According to GGA-PBEsol, MnFeSi4 (I422) has a net spin moment of 0.30 μB/atom.
According to GGA-PBEsol, MgZnSiO4 (I212121) (+3% shear strain between [010] and [100]) (remark: doubtful) has a reciprocal of the direction-averaged inverse hole effective mass of 2.977 m₀.
At the r2SCAN+rVV10 level, GaB5N3P3 (Amm2) shows an E_f of -0.15 eV atom⁻¹.
At the r²SCAN level, a sheet of TiSn3S8 shows a computed electronic band gap of 0.84 eV.
At the GGA-PBE level, C2 Hf1 N6 Nb7 (Pmm2, No. 25) (at p = 10 GPa) shows a density of states within about 0.4 eV of the Fermi energy of 0.424 states/eV per atom.
According to r²SCAN, magnesium metasilicate (MgSiO3) (Cm, No. 8) has a computed electronic band gap of 2.11 eV. When MgSiO3 (enstatite, Pbca) is measured, the band gap is 8.8 eV (300 K, normal-incidence specular reflectance).
According to r²SCAN, Cd3 Hg1 S6 Zn2 (Cm, No. 8) (uniaxially strained by +1.2% along [100]) has a lattice parameter a of 15.18 Å, a lattice constant b of 4.015 Å, a c lattice constant of 9.631 Å, a D_calc of 5.060 g cm⁻³, an avg. NN distance rNN of 2.426 Å and a minimum distance from S to its nearest neighbors of 2.344 Å.
According to r²SCAN, Ag3Al4 (I4/mmm) has a D_calc of 6.234 g cm⁻³, an avg. NN distance rNN of 2.812 Å, a lattice parameter a of 2.869 Å, a c lattice constant of 27.93 Å and a mean radius of the first coordination shell around the aluminum site of 2.873 Å.